Calculated properties

We ran r²SCAN+rVV10 on an α-In2Se3-type single layer of GaInSeTe2 whose five atomic planes run Te, Ga, Se, In, Te from the bottom up (the polar form is the one with its fourfold metal below, lowest form kept from a search in a 1×1 cell, on the polar form's lattice, space group P3m1) (remark: not checked against measurements; only roughly relaxed, and may have returned to the polar or another known form) and found that its magnitude of ΔV across it is 1.12 V and its thickness measured from the bottom atomic plane to the top atomic plane is 6.71 Å.

We ran r²SCAN+rVV10 on an α-In2Se3-type monolayer of Ga2Te3 (lowest form kept from a search in a 1×2 cell, on the polar form's lattice, space group P1) (remark: not checked against measurements; the polar form is unstable; only roughly relaxed, and may have returned to the polar or another known form) and found that its magnitude of ΔV across it is 0.92 V and its thickness measured from the bottom atomic plane to the top atomic plane is 7.31 Å.